Simulation summary

r2SCAN+D4 gives the (101) facet of AuCuIn$_{4}$ (P4/mmm, tetragonal) (7.4 Å thin film) (remark: doubtful) an electronic DOS in a window of about ±0.2 eV centered on the Fermi energy of 0.467 states/eV per atom.
BEEF-vdW gives B substituting for C (next to 2 Ti and 4 Zr) in ZrTi2C3 (I4/mmm) (1 in 15) (remark: doubtful: it includes the strain energy of another functional's geometry) a substitution energy of 1.25 eV.
HISS predicts that the As$_{Si}$ defect in Sc$_{3}$Si$_{2}$ (P4/mbm, tetragonal) (1-in-12 replacement) has an electronic DOS in a window of about ±0.4 eV centered on the Fermi energy of 0.523 states/eV per atom.
GGA-PBEsol predicts that the (10-10) facet of Sc$_{2}$C (P-3m1, trigonal) (8.5 Å thin film) (remark: doubtful: the cells may differ in a second way, such as a distortion that only some of them made, so their differences needn't come from the stated change) has a surface energy of 1.65 J/m2.
r²SCAN gives the (100) facet of Sc$_{4}$CNO$_{2}$ (I4/mmm, tetragonal) (4.5 Å thin film) a computed band-gap energy of 0.00 eV.
HSE gives La2HfZrPt2 (C2/c) an electronic DOS in a window of about ±0.4 eV centered on the Fermi energy of 0.716 states/eV per atom.
MACE-MPA-0 (machine-learned potential) gives the neutral V$_{Co}$ defect (9-fold site) in NbCo$_{2}$Te$_{3}$ (P2$_{1}$/m, monoclinic) (24 atoms per supercell, pure elements as reference) (remark: doubtful: it includes the strain energy of another functional's geometry) an E$_{form}$ of 0.55 eV.
HSE gives Cu$_{5}$Zn$_{4}$Sn (P4/mmm, tetragonal) a V/N of 14.1 Å³ per atom.
MACE-MPA-0+D3(BJ) (machine-learned potential) predicts that the (100) surface of ScAgSe2 (P212121) (7.9 Å film) has a surface energy of 0.66 J/m2.
PET-OMat-S+D3(BJ) (machine-learned potential) gives Cs$_{2}$NaLiTe$_{2}$ (P-4m2, tetragonal) a Voigt–Reuss–Hill shear modulus of 8.19 GPa, a Young's modulus (Voigt–Reuss–Hill average) of 21.20 GPa, an elastic modulus C$_{11}$ of 30.08 GPa, an elastic modulus C$_{12}$ of 9.94 GPa, an elastic modulus C$_{13}$ of 12.26 GPa and an elastic modulus C$_{33}$ of 26.31 GPa.
vdW-DF3-opt1 predicts that Ga substituting for In in SrLa2InN (P2/m) (1 in 6) (remark: doubtful: it includes the strain energy of another functional's geometry) has a substitution energy of 0.37 eV.
GGA-PBEsol gives the (110) facet of Ca$_{5}$Ag$_{4}$Zn (P4/mmm, tetragonal) (5.2 Å thin film) a work function of 2.74 eV.
HSE gives a nanosheet of SbSeCl an ionization energy of 6.43 eV.
GW (G0W0@HSE06) predicts that P substituting for As in Tl2CuAsO4 (P21) (1 in 4) has a computed maximum bandgap in the neighbourhood of the Fermi energy of 3.458 eV and a computed E$_{gap}$ (HOMO-LUMO) of 3.458 eV.
GGA-PBEsol predicts that NiZnAl$_{4}$ (I4$_{1}$/amd, tetragonal) has an E$_{form}$ of -0.24 eV/atom.
GGA-PBEsol gives the neutral V$_{Zn}$ defect (site 3 of 6) in MgZn$_{6}$Se$_{7}$ (R3m, rhombohedral) (42 atoms per supercell, pure elements as reference) an E$_{form}$ of 3.39 eV.
GGA-PBEsol predicts that the (100) facet of YScSb (P4/nmm, tetragonal) (10.7 Å thin film) has a computed band-gap energy of 0.00 eV.
HSE predicts that the (10-10) facet of ScHfP$_{2}$ (R-3m, rhombohedral) (6.4 Å thin film) has a computed band-gap energy of 0.00 eV.
BEEF-vdW gives Rb$_{2}$VCl$_{3}$F (Immm, orthorhombic) (remark: not the ground state; doubtful: it includes the strain energy of another functional's geometry) an E$_{form}$ of -2.05 eV/atom.
EAM (force field) gives Co$_{2}$NiPt$_{7}$Cu$_{6}$ (P1, triclinic) a V/N of 12.8 Å³ per atom.
MACE-MPA-0 (machine-learned potential) gives CaSc$_{4}$Ni$_{5}$ (P4/mmm, tetragonal) an elastic modulus C$_{44}$ of 33.21 GPa, a Poisson's ratio from the Hill-averaged bulk and shear moduli of 0.308, a polycrystalline longitudinal sound velocity of 5.369 km s⁻¹, a polycrystalline shear wave velocity of 2.828 km s⁻¹ and a Debye temperature Θ$_{D}$ from the average sound velocity of 367.9 K.
MACE-MPA-0 (machine-learned potential) gives RbCO (Fmmm, orthorhombic) a V/N of 19.5 Å³ per atom.
MEAM (force field) predicts that the (10-10) facet of Ti$_{2}$Al (P-62m, hexagonal) (4.3 Å thin film) has a surface energy of 1.90 J/m2.
r²SCAN predicts that YRhZnCd3 (R3m) has a compression modulus of 98 GPa.